Calculations on the ligand transfer F* + Si(CH3)4 → CH3* + SiF(CH3)3, which hands CH3 to a top Zr atom (originally bonded to 6 F) on ZrF4 in amorphous form (1.39 nm² cell) with r2SCAN+rVV10 (remark: one site of one small amorphous model) yield a zero-point correction to the activation barrier (from the adsorbed state) of -0.02 eV, a zero-point correction to the transition-state energy (relative to the separated reactants) of -0.01 eV, a zero-point correction to the adsorption energy before reaction of 0 eV and a zero-point correction to the reaction energy (from the separated reactants to the separated products) of -0.06 eV.

Calculations on the reaction O-H* + NbF5 → O-NbF4* + HF (first ligand exchange) on (0001) surface of α-Al2O3, hydroxylated with 15.3 bridging OH per nm² (1.37 nm² cell) with r2SCAN+rVV10 (remark: other bonds change too) yield a zero-point correction to the activation barrier (from the adsorbed state) of -0.07 eV.

With r2SCAN+rVV10, we obtain for the reaction SnCl2(g) → SnCl2* (addition to dangling bonds; the Sn atom bridges the two sites) at the two atoms of one dimer (bare Ge and bare Ge) on otherwise H-covered Ge(001)-2×1 (2.56 nm² cell) a zero-point correction to the activation barrier (from the adsorbed state) of -0.02 eV, a zero-point correction to the transition-state energy (relative to the separated reactants) of 0.01 eV and a zero-point correction to the reaction energy (from the separated reactants to the product) of 0.03 eV.

With r2SCAN+rVV10, we obtain for the etch step CH3F(g) → CH3 (on 1 P) + F (on 1 In) (CH3F breaking its C-F bond) on (110)-oriented InP with a clean surface (1.47 nm² cell) a zero-point correction to the activation barrier (from the adsorbed state) of -0.04 eV, a zero-point correction to the transition-state energy (relative to the separated reactants) of -0.01 eV, a zero-point correction to the adsorption energy before reaction of 0.04 eV and a zero-point correction to the reaction energy (from the separated reactants to the product) of -0.01 eV.

With r2SCAN+rVV10, we obtain for the etch step CH3F(g) → CH3 (near the surface, with no covalent bond to it) + F (on 2 Mo) (CH3F breaking its C-F bond) on monolayer MoS2, with one top S in 16 missing (1.40 nm² cell) a zero-point correction to the activation barrier (from the adsorbed state) of -0.09 eV, a zero-point correction to the transition-state energy (relative to the separated reactants) of -0.07 eV, a zero-point correction to the adsorption energy before reaction of 0.01 eV and a zero-point correction to the reaction energy (from the separated reactants to the product) of -0.14 eV.

With r2SCAN+rVV10, we obtain for the etch step (*Si)(*SiH)2Si(CH3) + HF(g) → (*Si)(*SiH)SiF(CH3) + *SiH2 (HF breaking the Si-Si chain bond) on H-Si(110) surface with each top Si atom singly terminated (1.25 nm² cell) a zero-point correction to the activation barrier (from the adsorbed state) of -0.10 eV, a zero-point correction to the transition-state energy (relative to the separated reactants) of -0.05 eV, a zero-point correction to the adsorption energy before reaction of 0.05 eV and a zero-point correction to the reaction energy (from the separated reactants to the product) of 0.06 eV.

With r2SCAN+rVV10, we obtain for the reaction AsH3(g) → AsH2* + H* (dissociative adsorption; AsH2 goes to the Ga atom and H to the N atom) at two bonded surface atoms (bare Ga and bare N) on clean GaAs (110) facet (1.35 nm² cell) a zero-point correction to the activation barrier (from the adsorbed state) of -0.12 eV, a zero-point correction to the transition-state energy (relative to the separated reactants) of -0.06 eV, a zero-point correction to the adsorption energy before reaction of 0.06 eV and a zero-point correction to the reaction energy (from the separated reactants to the product) of 0.14 eV.

Calculations on the etch step (*N)SiF3 + HCl(g) → *NH + SiClF3(g) (HCl breaking the last Si-N back bond; once the site has reacted with 2 HF) on β-Si3N4(0001) slab covered with 6.0 F/nm² and 6.0 NH/nm² (1.50 nm² cell) with r2SCAN+rVV10 yield a zero-point correction to the activation barrier (from the adsorbed state) of 0.01 eV, a zero-point correction to the transition-state energy (relative to the separated reactants) of 0.04 eV, a zero-point correction to the adsorption energy before reaction of 0.03 eV and a zero-point correction to the reaction energy (from the separated reactants to the separated products) of 0.12 eV.

Calculations on the ligand transfer F* + SiHCl(CH3)2 → H* + SiFCl(CH3)2, which hands H to a top Hf atom (originally bonded to 6 F) on amorphous HfF4 (1.39 nm² cell) with r2SCAN+rVV10 (remark: one site of one small amorphous model) yield a zero-point correction to the activation barrier (from the adsorbed state) of 0.01 eV, a zero-point correction to the transition-state energy (relative to the separated reactants) of 0.05 eV, a zero-point correction to the adsorption energy before reaction of 0.04 eV and a zero-point correction to the reaction energy (from the separated reactants to the separated products) of -0.03 eV.

Calculations on the etch step *AlCl2 + Cl2(g) → *AlCl2-Cl + Cl (on 1 Al and 1 N), where Cl is shared with Al (Cl2 splitting its Cl-Cl bond; once the site has reacted with 2 Cl2) on bare AlN(10-10) (0.93 nm² cell) with r2SCAN+rVV10 (remark: the saddle covers only a later part of the step) yield a zero-point correction to the activation barrier (from the start of the path) of -0.02 eV and a zero-point correction to the transition-state energy (relative to the separated reactants) of 0.02 eV.

Calculations on the reaction OH* + MeOH → OMe* + H2O (surface group's replacement) on a-InGaZnO4 at a surface coverage of 6.9 OH/nm² (1.16 nm² cell) with r2SCAN+rVV10 (remark: one patch of a glass that a learned potential made) yield a zero-point correction to the activation barrier (from the adsorbed state) of -0.04 eV, a zero-point correction to the transition-state energy (relative to the separated reactants) of 0.02 eV, a zero-point correction to the adsorption energy before reaction of 0.06 eV and a zero-point correction to the reaction energy (from the separated reactants to the separated products) of -0.05 eV.

With r2SCAN+rVV10, we obtain for the ligand transfer O* + COCl2 → O-COCl* + Cl*, which hands Cl to a top Si atom (originally bonded to 4 O) on amorphous SiO2 bearing 1.4 free OH groups per nm² (1.45 nm² cell) (remark: one patch of a glass that a learned potential made; the site is in a strained three-membered ring; the surface is metastable, as it has a lower form) a zero-point correction to the activation barrier (from the adsorbed state) of -0.03 eV, a zero-point correction to the transition-state energy (relative to the separated reactants) of 0.01 eV, a zero-point correction to the adsorption energy before reaction of 0.04 eV and a zero-point correction to the reaction energy (from the separated reactants to the product) of 0.05 eV.

With r2SCAN+rVV10, we obtain for the etch step (*NH)(*O)SiF2 + HCl(g) → (*O)SiClF2···*NH2 (HCl adding across the Si-N back bond; once the site has reacted with 1 HF) on amorphous Si2N2O terminated with 1.7 NH2, 3.4 OH and 3.4 NH groups per nm² (at the Si that starts bonded to F at 1.58, F at 1.60, O at 1.62 and N at 1.68 Å, 1.18 nm² cell) (remark: a proton is already shared or passed in the adsorbed state; one patch of a glass that a learned potential made; one site of one small amorphous model; other bonds change too; the saddle covers only a later part of the step; the surface is metastable, as it has a lower form) a zero-point correction to the activation barrier (from the adsorbed state) of 0.04 eV.

With r2SCAN+rVV10, we obtain for the reaction H2S(g) → SH* + H* (dissociative adsorption; SH goes to the Ga atom and H to the As atom) at two top atoms that face each other across a trough (bare Ga and bare As) on clean GaAs (110) facet (1.35 nm² cell) a zero-point correction to the activation barrier (from the adsorbed state) of -0.09 eV, a zero-point correction to the transition-state energy (relative to the separated reactants) of -0.02 eV, a zero-point correction to the adsorption energy before reaction of 0.07 eV and a zero-point correction to the reaction energy (from the separated reactants to the product) of 0.04 eV.

With r2SCAN+rVV10, we obtain for the reaction O-H* + CoCp(CO)2 → O-Co(CO)2* + CpH (first ligand exchange) on hydroxylated monoclinic HfO2(-111) surface with terminal and bridging OH densities of 2.3 and 2.3 nm⁻², respectively (1.31 nm² cell) (remark: its electronic state is in doubt) a zero-point correction to the activation barrier (from the adsorbed state) of -0.10 eV and a zero-point correction to the transition-state energy (relative to the separated reactants) of -0.08 eV.

With r2SCAN+rVV10, we obtain for the reaction W(CO)6 → W(CO)5* + CO* (dissociative adsorption) on Au(111) clean surface (1.16 nm² cell) a zero-point correction to the activation barrier (from the adsorbed state) of -0.03 eV, a zero-point correction to the transition-state energy (relative to the separated reactants) of -0.02 eV, a zero-point correction to the adsorption energy before reaction of 0.01 eV and a zero-point correction to the reaction energy (from the separated reactants to the product) of -0.03 eV.

With r2SCAN+rVV10, we obtain for the reaction Cl* + H* → HCl (ligand's removal by adsorbed hydrogen; following HCl → Cl* + H*) on Co(0001) clean surface (0.84 nm² cell) a zero-point correction to the activation barrier of -0.03 eV and a zero-point correction to the reaction energy (to the separated products) of -0.03 eV.

With r2SCAN+rVV10, we obtain for the etch step CCl4(g) → CCl3 (near the surface, with no covalent bond to it) + Cl (on 1 Zn), where the CCl3 is held as a cation (CCl4 breaking its C-Cl bond) on bare zinc-blende ZnS(110) (1.22 nm² cell) (remark: the saddle may be that of another motion) a zero-point correction to the activation barrier (from the adsorbed state) of -0.01 eV and a zero-point correction to the transition-state energy (relative to the separated reactants) of 0.01 eV.

Calculations on the reaction Si2H6 → SiH3* + SiH3* (dissociative adsorption) on Cu(111) clean surface (0.88 nm² cell) with r2SCAN+rVV10 (remark: the saddle may be that of another motion) yield a zero-point correction to the activation barrier (from the adsorbed state) of -0.04 eV and a zero-point correction to the transition-state energy (relative to the separated reactants) of -0.08 eV.

With r2SCAN+rVV10, we obtain for the reaction NMe2* → MeN=CH2* + H* (ligand's decomposition on a metal; following HNMe2 → NMe2* + H) on W(110) clean surface (1.13 nm² cell) a zero-point correction to the activation barrier of -0.15 eV and a zero-point correction to the reaction energy of -0.17 eV.

Calculations on the reaction N2H4 → NHNH2* + H* (dissociative adsorption) on bare Ag(111) (1.15 nm² cell) with r2SCAN+rVV10 yield a zero-point correction to the activation barrier (from the adsorbed state) of -0.28 eV, a zero-point correction to the transition-state energy (relative to the separated reactants) of -0.24 eV, a zero-point correction to the adsorption energy before reaction of 0.05 eV and a zero-point correction to the reaction energy (from the separated reactants to the product) of -0.18 eV.

Calculations on the etch step CH2F2(g) → CH2F (on 1 O and 1 Ti) + F (on 1 Ti) (CH2F2 breaking its C-F bond) on clean TiO2-terminated (001) surface of tetragonal SrTiO3 (1.21 nm² cell) with r2SCAN+rVV10 yield a zero-point correction to the activation barrier (from the adsorbed state) of -0.05 eV, a zero-point correction to the transition-state energy (relative to the separated reactants) of 0.00 eV, a zero-point correction to the adsorption energy before reaction of 0.05 eV and a zero-point correction to the reaction energy (from the separated reactants to the product) of 0.04 eV.

Calculations on the etch step (*GeH)(*Si)2Si(OH) + H2O(g) + H2O(g) → (*Si)2Si(OH)2 + *GeH2 + H2O(g) (H2O breaking the Si-Ge dimer bond, with a second H2O as the proton's relay) on Si0.5Ge0.5(100)-(2×1), with one H on each dimer atom (at the Si that starts bonded to O at 1.66, Si at 2.35, Si at 2.36 and Ge at 2.47 Å, whose 2.47 Å bond breaks, 1.22 nm² cell) with r2SCAN+rVV10 (remark: one random arrangement of the alloy; the saddle may be that of another motion) yield a zero-point correction to the activation barrier (from the adsorbed state) of -0.05 eV and a zero-point correction to the transition-state energy (relative to the separated reactants) of 0.14 eV.

With r2SCAN+rVV10, we obtain for the reaction Zn(CH3)2(g) → ZnCH3* + CH3* (dissociative adsorption; ZnCH3 goes to the Sb atom and CH3 to the In atom) at two bonded surface atoms (bare In and bare Sb) on clean InSb (110) facet (1.80 nm² cell) a zero-point correction to the activation barrier (from the adsorbed state) of 0.00 eV, a zero-point correction to the transition-state energy (relative to the separated reactants) of 0.02 eV, a zero-point correction to the adsorption energy before reaction of 0.02 eV and a zero-point correction to the reaction energy (from the separated reactants to the product) of 0.03 eV.